HfO₂/SiO₂ on s-Si₀.₇₅Ge₀.₂₅(001) (pseudomorphic to Si), Si atom (bonded to 3 Si at 2.36 Å and 1 Ge at 2.44 Å; 3.8 Å from the defect's centre; 7.4 Å into the Si0.75Ge0.25 from the Si0.75Ge0.25/SiO2 interface at the channel's upper face) at a Si vacancy (charge -2; 7.3 Å into the Si0.75Ge0.25 from the Si0.75Ge0.25/SiO2 interface at the channel's upper face) in a stack | hybrid DFT (HSE06) (remark: one small model of the interface; the alloy is an ordered stand-in; an unsure alignment) | intrinsic-atomic-orbital (IAO) charge of Si (ground state): -0.02 e
aqueous-phase conversion of [Hg(C₃H₃O₄)(H₂O)₄]⁺ to [Hg(C₃H₃O₄)(OH)(H₂O)₂] with release of H₂O and H⁺, ligand, in any protonation state: malonate | LC-ωPBE-D3(BJ)/SMD//B3LYP-D4 with no outer waters and a literature proton hydration energy (remark: the same calculation in ωB97M-V/SMD missed its lab check; the method's mean absolute error on like measurements is 4.1 log units) | pKa at 25 °C: -1.1
cation–anion codoped Pca2₁ Hf₀.₅Zr₀.₅O₂ (Al on 3.12% of cation sites, H on 1.56% of anion sites), stress-free, one quasi-random Zr16Hf15AlO63H cell, single domain, axis 1 the long one and 3 along the polarization as counted from fluorite | DFT-PBEsol (remark: not checked against measurements) | piezoelectric constant d33: -2.7 pm/V | piezoelectric constant d31: -2.6 pm/V | piezoelectric constant d32: -2.4 pm/V | piezoelectric constant d15: -3.0 pm/V | piezoelectric constant d24: 8.6 pm/V | piezoelectric constant d33,f of a clamped film (along c): -4.32 pm/V
gaseous GeBrI, name: bromoiodogermylene | G0W0@ωB97X-D3(BJ)//ωB97X-D3(BJ) | binding energy of occupied level 7 (counted from the highest, with levels of like energy grouped): 16.5 eV
AlH(CH3) adsorbed on Al/Rh-terminated RhAl(110) precovered with 15.8 Al per nm², 1.01 nm² cell | rev-vdW-DF2 (remark: this method missed its lab check on clean surfaces; the surface itself rearranges; an adsorbed state may be short-lived; a bond is so stretched that an adsorbate may be little more than its pieces; the clean surface was searched harder than the layer) | change in adsorption energy from the clean surface (positive if weaker): 1.42 eV
beta-Ga2O3 (space group C2/m), Fe on Ga's site next to Hf on Ga's site, charge +1, spin 5/2, on the Ga site with 6 O at a mean 2.00 Å and the Ga site with 6 O at a mean 2.00 Å, about C1 symmetry, nucleus: O with 2 Ga at 1.84 to 1.95 Å and 1 Fe at 1.92 Å, 1.92 Å from the atom with the most spin | PBEsol on HSE06 geometries | isotropic ¹⁷O hyperfine coupling a: -13.6 MHz | axial ¹⁷O hyperfine coupling b (A∥ = a + 2b): -2.17 MHz | quadrupole coupling eQVzz/h of ¹⁷O: 3.71 MHz | net spin on the atom (in its Voronoi cell): 0.204 electrons
Na segregated at the Σ3 (111)[11̄0] symmetric tilt grain boundary in fcc Cu, most stable site, one solute atom per 0.66 nm² | DFT (r2SCAN) | shortest Na-Cu distance from the solute: 2.60 Å | Bader charge of the Na solute: 0.74 e | Voronoi volume of the Na solute: 12.5 Å³
hydroxylated m-HfO₂(001) at a bridging OH coverage of 7.6 nm⁻², O atom (bonded to N, and to Hf of the surface) of intact adsorbed N2O, coverage 0.95 per nm² | r²SCAN on r²SCAN+rVV10 geometries (remark: less sure, as electrons probably drifted into a level that the hole pulls down) | Bader charge of O (with the core hole, counting its charge): -0.24 e | adsorbate's gain of Bader electrons with the core hole (which overstates the charge transfer): 0.15